Calculated properties

PBEsol+D3(BJ) predicts that triclinic C8H6N2O2Te4 [P-1] (under 8 GPa) has a density of states N(E) averaged over approximately EF ± 0.4 eV of 0.053 states/eV per atom.

DFT (LDA) gives cubic intermetallic TaTiW2 [Fm-3m] a density of states N(E) averaged over approximately EF ± 0.4 eV of 1.141 states/eV per atom.

TPSS gives trigonal palladium bismuth telluride Pd2BiTe3 [P-3m1] a density of states N(E) averaged over approximately EF ± 0.4 eV of 0.502 states/eV per atom.

DFT (PBEsol) predicts that orthorhombic barium nickel bismuth oxide Ba4NiBiO8 [Cmmm] (under uniaxial strain of +1.5% in the [001] direction) has a density of states N(E) averaged over approximately EF ± 0.4 eV of 0.259 states/eV per atom, a strain energy Es of 1.505 meV atom⁻¹ and a uniaxial normal stress (compression negative) of 2.181 GPa.

DFT (PBEsol) gives trigonal intermetallic PdRu6Sn4 [P3m1] (under 3 GPa) a density of states N(E) averaged over approximately EF ± 0.4 eV of 0.989 states/eV per atom, a spin polarisation of the electronic states near the Fermi level of -3.92 % and a highest spin magnetic moment among all atomic sites of 0.413 μB.

DFT (PBEsol) gives cubic intermetallic ZrTiTa12W2 [Fm-3] (under uniaxial strain of +1% in the [110] direction) a density of states N(E) averaged over approximately EF ± 0.4 eV of 1.015 states/eV per atom, a strain energy Es of 0.664 meV atom⁻¹ and a uniaxial normal stress (compression negative) of 1.255 GPa.

v2-sregTM gives SrCu2O3 [Pmmn] a density of states N(E) averaged over approximately EF ± 0.4 eV of 0.301 states/eV per atom.

DFT (PBEsol) gives monoclinic intermetallic La4CuPdSn8 [Cm] a density of states N(E) averaged over approximately EF ± 0.4 eV of 0.405 states/eV per atom.

r²SCAN+D3(BJ) predicts that orthorhombic Ge2S2TeSe [Pmc21] has a density of states N(E) averaged over approximately EF ± 0.4 eV of 0.200 states/eV per atom.

rev-vdW-DF2 predicts that trigonal Mo3HfSe2Te6 [P3m1] has a density of states N(E) averaged over approximately EF ± 0.4 eV of 0.283 states/eV per atom.

rMS-RPBEl predicts that cubic intermetallic Mo12Co3Ir [Fm-3] has a density of states N(E) averaged over approximately EF ± 0.4 eV of 0.948 states/eV per atom, a spin polarisation of the electronic states near the Fermi level of -19.00 % and a highest spin magnetic moment among all atomic sites of 1.517 μB.

DFT (r2SCAN) predicts that monoclinic C14H10N4S4 [C2/m] has a density of states N(E) averaged over approximately EF ± 0.4 eV of 0.169 states/eV per atom.

LAK gives PtCo3Si8 [Cmmm] a density of states N(E) averaged over approximately EF ± 0.4 eV of 0.251 states/eV per atom.

HSE12s gives tetragonal intermetallic Cr4AlGa [P4/nmm] a density of states N(E) averaged over approximately EF ± 0.4 eV of 0.470 states/eV per atom.

HSEsol gives trigonal GePb8C3 [P3m1] ((0001) plane strained biaxially by +1%) a density of states N(E) averaged over approximately EF ± 0.4 eV of 0.335 states/eV per atom.

hybrid DFT (HSE06) predicts that tetragonal zirconium vanadium germanide Zr4VGe3 [I4/mcm] has a density of states N(E) averaged over approximately EF ± 0.4 eV of 0.485 states/eV per atom.